Simulation summary

bare (0001) face of ruthenium, reaction PhCOOH → C7H5O2* + H* (by O-H scission; PhCOOH = benzoic acid), A = 1.01 nm² per cell by optB88-vdW//r2SCAN+rVV10 (remark: not checked against measurements) → ΔE_rxn (separated reactants → adsorbed products) -3.22 eV
bare (110) face of molybdenum, reaction Mo(CO)6 → Mo(CO)5* + CO* at a full inhibitor layer of butanoic acid (bound by nPrCOOH → C4H7O* + O* + ½ H2; 3.9 per nm²), less one molecule per cell,, A = 1.54 nm² per cell by optB88-vdW//r2SCAN+rVV10 (remark: not checked against measurements) → ΔE_rxn (separated reactants → adsorbed products) -1.10 eV